Computed values

We ran MS0 on the (11-20) surface plane of rhombohedral IrRh2Pt (R-3m) (t_film = 5.4 Å) and found that its calculated band gap is 0.00 eV.

We ran SG4 on orthorhombic Y3Ga (Cmmm) and found that its calculated band gap is 0.00 eV.